Simulation summary

LC-ωPBE-D3(BJ)/SMD//B3LYP-D4 with no outer waters gives the aqueous conversion of [FeI(H2O)5]⁺ (octahedral, quintet) to [FeI(H2O)4]⁺ (trigonal bipyramidal, quintet) (mass-balanced with liquid-phase water) (remark: not checked against measurements) a standard Gibbs energy change at 25 °C of 4.9 kJ/mol.

r2SCAN ΔSCF on r2SCAN+rVV10 geometries gives an O atom (in C4H12NO3Si; bonded to 2 O) of the adsorbed product of the step O-SiH2(NEt2)* + O3 → O-SiH(NEt2)(OOOH)* (earlier: SiH2(NEt2)2 binds at O-H and loses NEt2 as HNEt2) on α-cristobalite SiO2(101) with 4.9 single silanols per nm² (coverage 0.61 per nm²) (remark: its lab check passed, but had no case like this; the product may have lower forms; less sure, as electrons probably drifted into a level that the hole pulls down) a core-level O 1s binding energy (from the vacuum level of the adsorbate-free surface, calibrated to one measured line) of 540.93 eV, a core-level O 1s binding-energy shift (relative to the substrate's own line) of 2.96 eV and a final-state (screening) part of the O 1s shift (relative to the substrate's own line) of -0.57 eV.

r2SCAN+rVV10 gives the reaction Sn(NMe3)* + 4 F* → Sn vacancy + SnF4(NMe3)(g) at a top Sn atom (originally bonded to 6 F) on (001) SnF4 (A = 1.65 nm² per surface cell) (remark: not checked against measurements) a desorption energy of the etch product of 4.84 eV.

harmonic transition-state theory on rev-vdW-DF2 predicts that the elementary step cyclo[C(CH3)(NCH3)N(CH3)SiH]* → cyclo[C(CH3)(NCH3)N(CH3)Si]* + H* on NiSi(010) with mixed Ni/Si termination (lattice setting b < a < c) (remark: this method missed its lab check on barriers; a bond is so stretched that an adsorbate may be little more than its pieces; only an estimate, as no saddle converged) has a log10 of the backward rate constant in s⁻¹ (300 °C, per site at unit coverages) of 9.5.